| Compound | Space group | Case | Functional | Remark | ⁹⁹Tc Fermi-contact hyperfine constant [MHz] | ⁹⁹Tc dipolar hyperfine constant b (A∥ = a + 2b) [MHz] |
|---|---|---|---|---|---|---|
| InGaZnO4 | P2/m | Tc on Ga's site, Ga and Zn ordered in rows, charge 0, spin 2, about Cs symmetry, nucleus: Tc with 5 O at 2.00 to 2.20 Å, part of the defect and with the most spin | PBEsol on HSE06 geometries | transition-metal guests' couplings missed their lab check; the orbital term is left out, and may be large | -99.6 | -24.3 |
| rutile (titanium(IV) oxide) | - | titanium-site technetium, charge -1, spin 1, about D2h symmetry, nucleus: Tc with 6 O at 2.00 to 2.05 Å, part of the defect and with the most spin | r2SCAN on HSE06 geometries | transition-metal guests' couplings missed their lab check; the orbital term is left out, and may be large | -383 | 47.5 |